Simulation summary

Within r²SCAN, Hf_{Sc} in GaAgSc [P6_3/mmc] (substituted fraction x = 1/12) is found to have a N(E) within ~0.4 eV of E_F of 0.563 states/eV per atom. Ta4V3 [C2/m] was studied in WC, where its N(E) within ~0.4 eV of E_F equals 1.493 states/eV per atom. Within HISS, ScRbTe2 (11-20) [R-3m] (film thickness 10.6 Å) (remark: doubtful: it includes the strain energy of another functional's geometry) is found to have a surface energy σ of 0.41 J m⁻². Within BEEF-vdW, TaLaGe (100) [P4/nmm] (film thickness 4.0 Å) (remark: doubtful: it includes the strain energy of another functional's geometry) is found to have a surface energy σ of 1.51 J m⁻².